Calculated properties

[PBEsol on HSE06 geometries] cubic indium(III) phosphide (space group F-43m), (V_In–O_P) defect complex, charge -1, spin 1/2, about Cs symmetry, nucleus: In with 4 P at 2.53 to 2.60 Å, 6.36 Å from the atom with the most spin, mean of 2 alike: Voronoi spin population of the atom = 0.010 electrons
[optB88-vdW//rev-vdW-DF2] the reaction Al(N(CH3)2)3* → Al(N(CH3)2)2* + N(CH3)2* on Al-terminated RuAl(100) precovered with 16.1 O per nm², 1.61 nm² cell (remark: the same calculation in rev-vdW-DF2 missed its lab check on clean surfaces' barriers; the surface itself rearranges; the layer rearranges into a lower form than its reference; counts from the reactant's rearranged layer; the top may be too high, as its layer is in a higher form than the reactant's; may include a further rebuilding of the surface; only an estimate, as no saddle converged): intrinsic activation energy of the surface step, from the adsorbed reactant = 1.80 eV
[rev-vdW-DF2] bare Ru(0001), band of the skeletal bend at CH bonded to two C and two Ru (mixed with the skeletal bend at CH bonded to two C and Ru; Ru-C stretch of CH bonded to two C and Ru; one mode per cell) at the reacting site before the step C5H5* → C5H4* + H* (earlier: Cp is adsorbed alone), 1.0 nm² cell (remark: not checked against measurements): infrared intensity per cell for polarization perpendicular to the surface = 0.0 km/mol
[r2SCAN+rVV10] clean TiN(100), reaction Ta(NtBu)(NEt2)3 → Ta(NtBu)(NEt2)2* + NEt2* (dissociative adsorption), 1.16 nm² cell (remark: crowded by its periodic images): transition-state interatomic distance of the Ta–N bond broken in the reaction = 3.64 Å, lower bound on the imaginary frequency of the transition state = 109 cm⁻¹
[optB88-vdW//rev-vdW-DF2] the reaction CH3CH(CH3)NCHCNC(CH3)CH3* → CH3CH(CH2)NCHCNC(CH3)CH3* + H* on Co/Si-terminated CoSi2(110) (remark: the same calculation in rev-vdW-DF2 missed its lab check): intrinsic activation energy of the surface step, from the adsorbed reactant = 1.02 eV
[ωB97X-D3(BJ)] TS‡ of the gas-phase silylation Si2H6 + Mo(N(CH3)2)4 → SiH3N(CH3)2 + Mo(N(CH3)2)3(SiH3), singlet path: forming Si–N bond length = 1.91 Å, Mayer bond order (MBO) of the Si–N bond being formed = 0.66
[r2SCAN on r2SCAN+rVV10 geometries] Ir(111) (clean surface), C atom (bonded to 3 H and N; one of 4 alike) of intact adsorbed Hf(NEtMe)4, coverage 0.63 per nm²: Bader charge on C in the ground state = 0.30 e, final-state Bader charge of C, including the core-hole charge = -0.79 e, adsorbate Bader electron gain in the core-hole state (overstates charge transfer) = 0.52, difference between the highest and lowest initial-state C 1s shifts of like atoms = 0.49 eV
[r2SCAN on r2SCAN+rVV10 geometries] Si(100)-(2×1) with the dangling bond of every dimer atom saturated by one F, surface F atom (bonded to Ti of the adsorbate; 0.4 Å above the adsorbate-free surface's top heavy atom) beside reacted Ti(NMe2)4 (split into C6H18FN3Ti (with F from the slab, with no bond to the surface) and C2H6N (on Si)), coverage 0.85 per nm² (remark: other products may be lower): Bader charge on F in the ground state = -0.76 e, final-state Bader charge of F, including the core-hole charge = -0.02 e
[HSE06 + one-dimensional multiphonon theory] beta-silicon nitride, (V_N–C_Si) defect complex, on the N site with 3 Si neighbours at a mean 1.74 Å, net spin 1 μB at charge -2 and 0 μB at charge -3, in a metastable form at charge -3 (remark: the same atoms are lower as another defect; the repulsion is overstated; such values missed their lab check badly, and real capture can be far faster): electron-capture cross section of the -2 charge state at 300 K, direct multiphonon process = 2e-21 cm², electron-capture cross section of the -2 charge state at 150 K, direct multiphonon process = 3.1e-23 cm², electron-capture cross section of the -2 charge state at 450 K, direct multiphonon process = 1.7e-20 cm², direct multiphonon rate coefficient for electron capture at T = 300 K into the defect with initial charge q = -2 = 2.8e-14 cm³/s, Ea of the electron capture cross section around 300 K, defect initially in charge state -2 = 0.15 eV
[binary-encounter-Bethe (BEB) theory on G0W0 levels//ωB97X-D3(BJ)] gaseous GaH2(SiMe3), name: dihydrido(trimethylsilyl)gallium (remark: this method missed its lab check): maximum total electron-impact ionization cross section = 17.6 Å²
[DFT-r2SCAN] zinc-blende AlAs (space group F-43m), Be on Al's site next to a vacancy of As, charge 0, C3v symmetry: average Be–As bond length (3 bonds of the defect Be, 64-site supercell, single k-point) = 2.219 Å, total spin moment m_spin = 0 μ_B
[DFT-PBEsol] t-ZrO2:Eu (P42/nmc) with 12.5% Eu on the cation sublattice and 3.12% charge-compensating V_O on the O sublattice, stress-free, one quasi-random Zr28Eu4O62 cell (remark: not checked against measurements; the tetragonal cell is distorted, and is tetragonal only on average; the cell is held, and may deform if free): direction-averaged optical permittivity = 5.42
[rev-vdW-DF2] a bilayer of GaSe-type Ga2SSe (S-Ga-Ga-Se from the bottom) on GaS midway between AbbA BccB and AbbA CaaC stacking, sites lettered from the bottom, anions in capitals, strained to a common lattice (remark: not checked against measurements; sensitive to the choice of valence shells): energy difference ΔE from the AbbA BccB stacking order = 14.46 meV per unit cell, vertical distance between the nearest atomic planes of adjacent layers = 3.230 Å
[DD-r2SCAN] monoclinic hafnium dioxide (space group P21/c), (H_i–V_Hf) defect complex, net spin 0 μB at charge +1 and 1 μB at charge 0, in a metastable form at charge +1 (remark: may be a broken-symmetry spin state; the host also self-traps holes; such values missed their lab check): E_abs for hole photoemission to the valence band from q = +1 (vertical) = 1.92 eV
[PBE0-D3(BJ) on r2SCAN+rVV10 geometries] methyl-terminated OSG (SiCOH) with Me/Si = 1.0 (Si22C22O33H66 cell), reaction Si-CH3 + CH3OH → Si-OCH3 + CH4 of one molecule with one Si-CH3 bond, at one 1.84 Å bond picked for a low transition state, with the attacked Si bonded to 3 O and 1 C, and the leaving C to 3 H and 1 Si at angles of 111°, 111° and 112° to the bond (remark: not checked against measurements; the glass is a bond-switching model): energy of the pre-reaction complex relative to the gas-phase molecule and the bare glass = -0.52 eV
[DD-RSH-CAM] β-silicon carbide, B_Si: B off-site displacement, q = 0 = 0.30 Å
[r2SCAN+rVV10] single Co atom adsorbed on the Cu(110) surface at a biaxial tensile strain of 1.5% (remark: this method missed its lab check on metal adatoms; the adatom is metastable, as it's lower once it enters or rearranges the surface): energy change on adsorbing an isolated atom on the surface (negative if bound) = -3.798 eV
[rev-vdW-DF2] H2 adsorbed on Mo(321) precovered with 3.6 N(CH3)2 per nm², 1.11 nm² cell (remark: an adsorbed state may be short-lived; it may split as it lands): Bader net charge Q_ads = -0.20 e, adsorption-induced work function change = -0.04 eV, highest harmonic vibrational frequency of the adsorbate = 2354 cm⁻¹
[DFT-r2SCAN] hexagonal titanium diboride (space group P6/mmm), AlB2-type structure, in shear on (0001) along [1-100], other stresses relaxed: lowest phonon frequency at 24.5% shear strain (small-supercell wavevectors, translational modes excluded, negative if imaginary) = 1.89 THz
[DFT-HSE06] tetragonal germanium oxide, W_Ge (remark: spin-orbit coupling matters here, and is left out; less sure for a partly filled d or f shell; the host's gap may be too narrow): (2+/+) double donor level above the valence band = 1.56 eV, (2+/+) double donor level below the conduction band = 2.22 eV
[r2SCAN+rVV10] hydroxylated α-cristobalite SiO2(101) (4.9 OH/nm², single silanols), etch step (*O)2SiF2 + HCl(g) + NH3(g) → (*O)SiClF2 + *OH + NH3(g) (HCl breaking the Si-O back bond, with NH3 as the proton's relay; once the site has reacted with 1 HF), 1.63 nm² cell (remark: this method missed its lab check on barriers; a higher saddle may lie on the way; a proton is already shared or passed in the adsorbed state; the saddle covers only a later part of the step): activation energy from the adsorbed state = 1.44 eV
[DFT-r2SCAN] gallium zinc oxide (amorphous, 5 Ga per 1 Zn), Ga atom (bonded to 6 O; to 5 O without the defect; 3.96 Å from the defect) at interstitial H (charge -1; as H on metal; nearest metals Ga at 1.6 Å, Ga at 2.3 Å, Ga at 2.6 Å, Ga at 3.0 Å and Ga at 3.2 Å) (remark: not checked against measurements; a learned potential made the glass; usually not the lowest form at this charge; without the cell's charged background, about 0.2 eV higher per unit of positive charge; with the core hole its sign may differ): ΔEB(Ga 1s, initial state) with respect to the pristine-film Ga average = -0.18 eV, ΔEB(Ga 1s, initial state) with respect to the same site in the defect-free cell = -0.42 eV
[r2SCAN+rVV10] unpassivated Si(111)-2×2 surface with silicon adatoms, neutral S atom on Si's site, 1.54 nm² cell (remark: includes a rearrangement of the surface): mean length of the S atom's bonds to the host (in the top atomic layer (a site that bears an adatom)) = 2.32 Å, mean S–host bond length in the top atomic layer (a threefold site) = 2.30 Å, average S–host bond length for S in the second atomic layer = 2.33 Å, mean S–host bond distance with S in the 3rd atomic layer = 2.37 Å, average S–host bond length for S in the sixth atomic layer = 2.31 Å
[rev-vdW-DF2//r2SCAN+rVV10] (100) surface of AgCl, reaction Ag* + Cl* + HI(g) → Ag vacancy + AgI(g) + HCl(g) at a top Ag atom (originally bonded to 4 Cl), 1.81 nm² cell (remark: r2SCAN+rVV10 missed its lab check on which materials etch; the whole slab distorted, so it may not be the real surface): ΔE_overall per atom removed = 1.79 eV